DFT results

r²SCAN run on Sr2AgMg [Amm2] finished: theoretical density = 3.591 g/cc, mean distance to the closest neighbouring atom = 3.169 Å, unit-cell edge length a = 4.750 Å, b = 4.802 Å, c-axis length = 12.46 Å, ⟨d_NN⟩ (Mg site, 2-fold coordination) = 2.821 Å
PET-OMat-S+D3(BJ) (machine-learned potential) run on RhInBr6 [C2] finished: formation enthalpy = -0.93 eV/atom
LDA run on Pb3HgSeTe3 [Amm2] (remark: doubtful: it includes the strain energy of another functional's geometry) finished: formation enthalpy = -0.26 eV/atom
HSE06 run on MgRh2PtB [P4/mmm] finished: DOS within ~0.2 eV of E_F = 0.579 states/eV per atom
PBEsol run on SbInF6 [R-3] finished: lowest zone-center optical phonon frequency (negative if imaginary) = 65.72 cm^-1, average electronic part of the relative permittivity = 2.810, orientationally averaged refractive index in the long-wavelength limit = 1.676, double refraction (n_e − n_o) = 0.018
vdW-DF3-opt2 run on HfMoSe2Te2 [P3m1] finished: formation enthalpy = -0.63 eV/atom
PBEsol run on CsTlPb2Cl6 [R3] finished: reciprocal of the direction-averaged inverse hole effective mass = 0.381 m₀, modulus of rigidity (Hill average) = 5.62 GPa, E_Hill = 15.51 GPa, single-crystal elastic constant C11 = 33.68 GPa, single-crystal elastic constant C12 = 22.49 GPa
mBEEF run on HfV3Ga2C2 [P3m1] finished: DOS within ~0.2 eV of E_F = 0.521 states/eV per atom
r2SCAN+SOC run on Pd5AgSi [P4/mmm] finished: mean atomic volume = 15.4 A^3/atom
LDA run on KNa5H4F2 [Cm] finished: formation energy referenced to the P-3m1 phases of K3H2F and Na3H2F = 20.48 meV atom⁻¹
HSE03 run on Ga3In2As4Sb [Cm] finished: computed minimum vertical band gap = 0.447 eV
LDA run on SrYGa [P4/nmm] finished: DOS within ~0.2 eV of E_F = 0.628 states/eV per atom